According to r2SCAN with HSE06 band edges, an iron-on-carbon substitution (Fe_{C}) in 3C-SiC (remark: less sure for a partly filled d or f shell; an unsure finite-size correction; this method missed its lab check) has a (3+/2+) defect level above the top of the valence band of 0.40 eV and a (3+/2+) defect level below the bottom of the conduction band of 1.83 eV.

According to G0W0@r2SCAN + r2SCAN+rVV10 relaxation energies, a rhodium-on-indium substitution (Rh_{In}) in zinc blende InP (remark: less sure for a partly filled d or f shell; a charge may not be stable; not converged with the cell's size; not checked against measurements) has a (2+/+) defect level above the top of the valence band of 0.21 eV.

According to rev-vdW-DF2, N_S defect in a free-standing 1T-ZrS2 monolayer (remark: such values missed their lab check) has a (2+/+) defect level above the top of the valence band of -0.58 eV, a (2+/+) defect level below the bottom of the conduction band of 1.72 eV, a defect level ε(+2/+1) with respect to the vacuum level of -7.17 eV, a (+/-) defect level above the top of the valence band of -0.19 eV, a (+/-) defect level below the bottom of the conduction band of 1.33 eV and a defect level ε(+1/-1) with respect to the vacuum level of -6.79 eV.

At the HISS level, an iridium-on-silicon substitution (Ir_{Si}) in β-Si3N4 (P6_3/m, hexagonal) (total spin moment of 1 μB in the 0 charge state and 2 μB in the -1 charge state) (remark: the spin is unsure; this method missed its lab check) shows an acceptor ionization energy (0/-) of 3.09 eV and a (0/-) defect level below the bottom of the conduction band of 3.53 eV.

According to DD-r2SCAN, a titanium-on-hafnium substitution paired with the fluorine interstitial (Ti_{Hf}–F_{i}) in monoclinic HfO2 (ground-state structure at each charge state q) (remark: not checked against measurements) has a (-/2-) defect level above the top of the valence band of 4.29 eV, a pressure coefficient of the (-1/-2) charge transition level with respect to the valence band edge of 30 meV/GPa and a linear pressure coefficient of E_CBM − ε(-1/-2) of -22 meV/GPa.

According to DFT-r2SCAN, a lithium-on-zinc substitution paired with a lithium-on-zinc substitution (Li_{Zn}–Li_{Zn}) in indium gallium zinc oxide (InGaZnO4) (P2/m, monoclinic) (ordered cation sublattice, most stable configuration taken separately for each charge state) (remark: the pair may not be bound; not checked against measurements) has a (-/2-) defect level above the top of the valence band of 0.38 eV, a pressure coefficient of the (-1/-2) charge transition level with respect to the valence band edge of -12 meV/GPa and a linear pressure coefficient of E_CBM − ε(-1/-2) of 32 meV/GPa.

According to r2SCAN+rVV10, W on Se's site beside a vacancy of Se across the layer in free-standing monolayer 2H-WSe2 (remark: such values missed their lab check) has an acceptor ionization energy (0/-) of 1.46 eV, a (0/-) defect level below the bottom of the conduction band of 0.24 eV and a defect level ε(0/-1) with respect to the vacuum level of -3.88 eV.

At the DD-RSH-CAM level, a manganese-on-gallium substitution (Mn_{Ga}) in corundum-type Ga2O3 (remark: less sure for a partly filled d or f shell; the carriers may be the host's own; a charge may not be stable; the host's gap may be too wide; this method missed its lab check) shows a (4+/3+) defect level above the top of the valence band of 0.57 eV and a (4+/3+) defect level below the bottom of the conduction band of 5.34 eV.

At the DFT-HSE06 level, a substitutional boron impurity paired with a substitutional boron impurity (B_{C}–B_{C}) in C (Fd-3m, cubic) (ground-state structure at each charge state q) (remark: the pair may not be bound) shows a (-/2-) defect level above the top of the valence band of 2.75 eV, a pressure coefficient of the (-1/-2) charge transition level with respect to the valence band edge of 0 meV/GPa and a linear pressure coefficient of E_CBM − ε(-1/-2) of 6 meV/GPa.

According to r2SCAN+rVV10+SOC, Y adsorbed on free-standing single-layer 2H-MoSe2 (remark: such values missed their lab check) has a (2+/+) defect level above the top of the valence band of 0.00 eV, a (2+/+) defect level below the bottom of the conduction band of 1.46 eV and a defect level ε(+2/+1) with respect to the vacuum level of -5.48 eV.

At the r2SCAN+rVV10+SOC level, S-substitutional Ag in freestanding ML 2H-MoS2 (remark: such values missed their lab check) shows a (+/0) defect level above the top of the valence band of 0.59 eV, a donor ionization energy (+/0) of 1.14 eV, a defect level ε(+1/0) with respect to the vacuum level of -5.54 eV, an acceptor ionization energy (0/-) of 1.55 eV, a (0/-) defect level below the bottom of the conduction band of 0.18 eV and a defect level ε(0/-1) with respect to the vacuum level of -4.58 eV.

According to DFT-HSE06, the tantalum interstitial (Ta_{i}) in hafnium zirconium oxide (HfZrO4) (P-1, triclinic) (alloy with an ordered atomic arrangement) (remark: a lower state may be missing; spin-orbit coupling matters here, and is left out; less sure for a partly filled d or f shell; the host's gap may be too narrow; this method missed its lab check) has a (4+/3+) defect level above the top of the valence band of 3.03 eV, a (4+/3+) defect level below the bottom of the conduction band of 2.42 eV, a (3+/2+) defect level above the top of the valence band of 3.37 eV, a (3+/2+) defect level below the bottom of the conduction band of 2.08 eV, a (2+/+) defect level above the top of the valence band of 4.06 eV and a (2+/+) defect level below the bottom of the conduction band of 1.39 eV.

At the DFT-r2SCAN level, an extra Mg atom in organosilicate glass (SiCOH) with one methyl group to each Si (averaged over the lowest-energy site in each cell) (remark: not checked against measurements; the glass is a bond-switching model) shows a (2+/0) defect level above the top of the valence band of 3.09 eV.

According to DD-RSH-CAM, a cobalt-on-magnesium substitution (Co_{Mg}) in magnesium oxide (MgO) (Fm-3m, cubic) (remark: less sure for a partly filled d or f shell; a charge may not be stable; the carriers may be the host's own; the host's gap may be too wide; this method missed its lab check) has a (3+/+) defect level above the top of the valence band of 0.22 eV and a (3+/+) defect level below the bottom of the conduction band of 8.31 eV.

According to HISS, a lattice vacancy paired with the lithium interstitial (V_{Si}–Li_{i}) in diamond cubic Si (Fd-3m, cubic) (total spin moment of 2 μB in the -1 charge state and 1 μB in the -2 charge state) (remark: the spin is unsure; this method missed its lab check) has a (-/2-) defect level above the top of the valence band of 1.24 eV and a (-/2-) defect level below the bottom of the conduction band of 0.18 eV.

According to G0W0@r2SCAN + r2SCAN relaxation energies, a substitutional bromine impurity (Br_{Ge}) in diamond-cubic Ge (Fd-3m, cubic) (remark: an unsure finite-size correction; spin-orbit coupling matters here, and is left out; a charge may not be stable; not converged with the cell's size; not checked against measurements) has a (2+/+) defect level above the top of the valence band of 0.14 eV.

At the DD-RSH-CAM level, the carbon interstitial (C_{i}) in Te-I (remark: an unsure finite-size correction; a lower state may be missing; spin-orbit coupling matters here, and is left out; a charge may not be stable; this method missed its lab check) shows a (2+/+) defect level above the top of the valence band of 0.01 eV, a (2+/+) defect level below the bottom of the conduction band of 0.43 eV, a (+/0) defect level above the top of the valence band of 0.10 eV, a donor ionization energy (+/0) of 0.35 eV, an acceptor ionization energy (0/-) of 0.23 eV and a (0/-) defect level below the bottom of the conduction band of 0.21 eV.

According to DD-RSH-CAM, the phosphorus interstitial (P_{i}) in h-BN (remark: a lower state may be missing; this method missed its lab check) has a (3+/2+) defect level above the top of the valence band of 1.11 eV, a (3+/2+) defect level below the bottom of the conduction band of 5.62 eV, a (2+/+) defect level above the top of the valence band of 1.37 eV, a (2+/+) defect level below the bottom of the conduction band of 5.36 eV, a (+/0) defect level above the top of the valence band of 2.56 eV and a donor ionization energy (+/0) of 4.17 eV.

According to r2SCAN with HSE06 band edges, an iridium-on-aluminum substitution (Ir_{Al}) in wurtzite AlN (remark: spin-orbit coupling matters here, and is left out; less sure for a partly filled d or f shell; the host's gap may be too narrow) has a (2+/+) defect level above the top of the valence band of 1.68 eV, a (2+/+) defect level below the bottom of the conduction band of 3.92 eV, a (+/0) defect level above the top of the valence band of 2.43 eV, a donor ionization energy (+/0) of 3.17 eV, an acceptor ionization energy (0/-) of 3.30 eV and a (0/-) defect level below the bottom of the conduction band of 2.29 eV.

According to rev-vdW-DF2, Rh replacing one Pd atom in isolated 1L pentagonal PdSe2 (remark: such values missed their lab check) has an acceptor ionization energy (0/-) of 0.83 eV, a (0/-) defect level below the bottom of the conduction band of 0.56 eV and a defect level ε(0/-1) with respect to the vacuum level of -4.77 eV.

At the DD-r2SCAN level, a boron-on-silicon substitution paired with an oxygen vacancy (B_{Si}–V_{O}) in α-quartz SiO2 (P3_221, trigonal) (ground-state structure at each charge state q) (remark: the pair may not be bound; not checked against measurements) shows an acceptor ionization energy (0/-) of 7.23 eV, a pressure coefficient of the (0/-1) charge transition level with respect to the valence band edge of -91 meV/GPa and a linear pressure coefficient of E_CBM − ε(0/-1) of 220 meV/GPa.

At the PBEsol on r2SCAN geometries level, an extra Mo atom in amorphous SiO2 (mean over cells' lowest sites) (remark: not checked against measurements; a learned potential made the glass; this method may prefer other sites) shows a (2+/+) defect level above the top of the valence band of 1.97 eV and a (+/0) defect level above the top of the valence band of 3.09 eV.

According to dielectric-dependent range-separated hybrid r2SCAN, a vacancy of Pt beside a vacancy of Se in free-standing monolayer 1T-PtSe2 (remark: an unsure charge correction; such values missed their lab check) has a (2+/+) defect level above the top of the valence band of -0.10 eV, a (2+/+) defect level below the bottom of the conduction band of 2.58 eV, a defect level ε(+2/+1) with respect to the vacuum level of -6.55 eV, a (-/2-) defect level above the top of the valence band of 2.65 eV, a (-/2-) defect level below the bottom of the conduction band of -0.18 eV and a defect level ε(-1/-2) with respect to the vacuum level of -3.79 eV.

At the DFT-HSE06 level, a boron-on-oxygen substitution (B_{O}) in Si2ON2 (Cmc2_1, orthorhombic) (remark: the host's gap may be too narrow) shows a (3+/+) defect level above the top of the valence band of 0.95 eV, a (3+/+) defect level below the bottom of the conduction band of 5.65 eV, a (+/0) defect level above the top of the valence band of 2.52 eV, a donor ionization energy (+/0) of 4.07 eV, an acceptor ionization energy (0/-) of 3.68 eV and a (0/-) defect level below the bottom of the conduction band of 2.92 eV.